When an O atom (in CO; bonded to C) of reacted Fe(CO)5 (split into C4FeO4 (on Cu) and CO (on Cu)) on pristine Cu(111) (surface coverage 1.14 nm⁻²) is calculated with RPBE ΔSCF on r2SCAN+rVV10 geometries (remark: its lab check passed, but had no case like this; other products may be lower), the O 1s XPS peak position on a Fermi-referenced binding-energy scale calibrated with one measured line is 531.37 eV. We ran r2SCAN+rVV10 on a neutral N atom on Si's site in unpassivated, adsorbate-free Si(001) surface, 2×1 (cell cross-section 2.36 nm² parallel to the surface) (remark: includes a rearrangement of the surface) and found that its average length of the bonds to the host lattice formed by nitrogen in the topmost atomic plane is 1.82 Å, its mean length of the N atom's bonds to the host (in the third atomic layer (between the dimer rows)) is 1.83 Å, its mean length of the N atom's bonds to the host (in the third atomic layer (under a dimer row)) is 1.95 Å, its mean length of the N atom's bonds to the host (in the fourth atomic layer (between the dimer rows)) is 1.84 Å, its mean length of the N atom's bonds to the host (in the fourth atomic layer (under a dimer row)) is 1.82 Å and its average bond length between a N atom in the sixth atomic layer and its host neighbors is 2.02 Å. When TiCpCl3 adsorbed on Si-terminated TiSi(210) (axes b < c < a) is calculated with optB88-vdW//rev-vdW-DF2 (remark: the same calculation in rev-vdW-DF2 missed its lab check on binding energies), the ΔG of adsorption at 200 °C and a pressure of 10 Pa, harmonic adsorbate model is -0.72 eV, the ΔG of adsorption at 300 °C and a pressure of 10 Pa, harmonic adsorbate model is -0.43 eV and the ΔG of adsorption at 400 °C and a pressure of 10 Pa, harmonic adsorbate model is -0.15 eV. We ran r2SCAN on the asymmetric 52.2° grain boundary (3 -4 0)/(2 -11 10) (Σ75) in fcc Al and found that its excess volume per unit interface area is 0.34 Å and its smallest distance between two Al atoms is 2.57 Å. We ran r2SCAN+rVV10 on a-HfO2 (6.7 OH/nm²) with 5.0 HF/nm² adsorbed (simulation cell with a 1.20 nm² cross-section parallel to the surface) (remark: a rebuilt layer, which a real surface needn't reach; one patch of a glass that a learned potential made) and found that its q_F from Bader charge analysis, averaged over added F with 1 Hf in the first coordination shell is -0.77 e and its average F–Hf bond length of added F bonded to 1 Hf is 2.002 Å. When Al on Pt's site in a stack of monoclinic HfO2(010) between Pt(111) electrodes (electrode surface layer at interface 1, local coordination 1×O + 9×Pt, areal concentration 9.4×10¹³ cm⁻²) is calculated with PBEsol (remark: one site in one model; not checked against measurements), the formation energy at the electrode's Fermi level (against fcc Al and fcc Pt) is -3.13 eV. When SrTiO3 (perovskite, 8 f.u. cell, 2 Hf in place of Ti) (1 SQS, stress = 0, SG Cc, pseudocubic a ≤ b ≤ c) is calculated with PBEsol (remark: the same calculation in r2SCAN+rVV10 missed its lab check; functionals give different space groups; the cell is polar, so this may be a frozen ferroelectric's response; omits the quantum motion that keeps real SrTiO3 non-polar), the ω_soft (E ∥ a) is 42 cm-1, the soft phonon frequency for polarization along b is 42 cm-1, the ω_soft (E ∥ c) is 139 cm-1, the proportion of the ionic dielectric response along a arising from the soft phonon is 0.28, the soft-mode dielectric strength normalised to the sum over all polar phonons (E ∥ b) is 0.28 and the soft-mode share of the c-axis lattice permittivity is 0.25. We ran r2SCAN+rVV10 on rev-vdW-DF2 geometries on an ordered monolayer of the amine C10H6F17N (R-NH2 → RNH2*, R = 1H,1H,2H,2H-perfluorodecyl) on bare α-Al2O3(0001) slab (2.56 × 10¹⁴ molecules/cm², 1 per cell) (remark: not checked against measurements) and found that its grafting energy per molecule from the vapour onto the ungrafted surface (favourable when negative) is -2.78 eV.